First-principles data

Task: estimate the binary-encounter-Bethe (BEB) theory on G0W0 levels//ωB97X-D3(BJ) result for gaseous Si(NH2)4 (name: tetraaminosilane) (remark: not checked against measurements).
Answer: incident electron energy at maximum ionization cross section 75 eV

Q: What does binary-encounter-Bethe (BEB) theory on G0W0 levels//ωB97X-D3(BJ) give for gaseous NF3 (name: nitrogen trifluoride) (remark: not checked against measurements)?
A: The incident electron energy at maximum ionization cross section is 120 eV.

Task: estimate the binary-encounter-Bethe (BEB) theory on G0W0 levels//ωB97X-D3(BJ) result for gaseous As(SH) (name: (sulfanyl)arsenic) (remark: not checked against measurements).
Answer: incident electron energy at maximum ionization cross section 55 eV

Q: What does binary-encounter-Bethe (BEB) theory on G0W0 levels//ωB97X-D3(BJ) give for gaseous InMe2(OtBu) (name: (tert-butoxo)dimethylindium) (remark: not checked against measurements)?
A: The incident electron energy at maximum ionization cross section is 75 eV.

Task: estimate the binary-encounter-Bethe (BEB) theory on Hartree-Fock orbitals with an ωB97M-V threshold result for gaseous Si(OMe)3(dmp) (name: (3-dimethylaminopropyl)trimethoxysilane) (remark: not checked against measurements).
Answer: incident electron energy at maximum ionization cross section 80 eV

Q: What does binary-encounter-Bethe (BEB) theory on G0W0 levels//ωB97X-D3(BJ) give for gaseous NEt2 (name: diethylaminyl radical) (remark: not checked against measurements)?
A: The incident electron energy at maximum ionization cross section is 74 eV.

Q: What does binary-encounter-Bethe (BEB) theory on G0W0 levels//ωB97X-D3(BJ) give for gaseous ZnMe(hmds) (name: (bis(trimethylsilyl)amido)(methyl)zinc) (remark: not checked against measurements)?
A: The incident electron energy at maximum ionization cross section is 72 eV.

Q: What does binary-encounter-Bethe (BEB) theory on G0W0 levels//ωB97X-D3(BJ) give for gaseous SiMe2Br (name: bromodimethylsilicon) (remark: not checked against measurements)?
A: The incident electron energy at maximum ionization cross section is 64 eV.

Task: estimate the binary-encounter-Bethe (BEB) theory on G0W0 levels//ωB97X-D3(BJ) result for gaseous SnMe3(OH) (name: hydroxotrimethyltin) (remark: not checked against measurements).
Answer: incident electron energy at maximum ionization cross section 72 eV

Q: What does binary-encounter-Bethe (BEB) theory on G0W0 levels//ωB97X-D3(BJ) give for gaseous SiMe2Ph (name: dimethyl(phenyl)silicon) (remark: not checked against measurements)?
A: The incident electron energy at maximum ionization cross section is 68 eV.

Task: estimate the binary-encounter-Bethe (BEB) theory on G0W0 levels//ωB97X-D3(BJ) result for gaseous Al(OMe)3 (name: trimethoxoaluminium) (remark: not checked against measurements).
Answer: incident electron energy at maximum ionization cross section 81 eV

Q: What does binary-encounter-Bethe (BEB) theory on G0W0 levels//ωB97X-D3(BJ) give for gaseous SeCl(NEt2) (name: chloro(diethylamido)selenium) (remark: not checked against measurements)?
A: The incident electron energy at maximum ionization cross section is 69 eV.

Task: estimate the binary-encounter-Bethe (BEB) theory on G0W0 levels//ωB97X-D3(BJ) result for gaseous SbOBr2 (name: dibromooxoantimony) (remark: not checked against measurements).
Answer: incident electron energy at maximum ionization cross section 64 eV